First-principles data

| compound | space group | case | theory | DD-RSH-CAM energy separation between the deepest defect level and the nearer of the VBM and CBM [eV] | DD-RSH-CAM depth of the anion-vacancy donor level below the CBM [eV] |
|---|---|---|---|---|---|
| AcClS | Pnma, no. 62 | missing S atom (V_S) | the study of a defect in DD-RSH-CAM (with r²SCAN+rVV10's lattice and size correction) | 1.51 | 1.08 |